Computed values

formula  system  method  mean distance from N to 4 Ga neighbours (for the defect's N, 64-site cell, one k-point) [Å]  mean distance from Si to 4 Ga neighbours (for the defect's Si, 64-site cell, one k-point) [Å]  net spin moment [μB]
zinc-blende GaAs  Si–N complex (Si_As–N_As), charge state -1, Cs symmetry  r2SCAN  2.085  2.393  0